{"compound": "a-Ga-Zn-O (cation ratio Ga:Zn = 1:2)", "system": "Zn atom (bonded to 4 O at 1.92 to 2.00 Å), quenched structure 7, no defects", "method": "HSE06 on r2SCAN geometries", "remark": "such values missed their lab check; a learned potential made the glass", "⁶⁷Zn quadrupole coupling constant (C_Q) [MHz]": 27.4}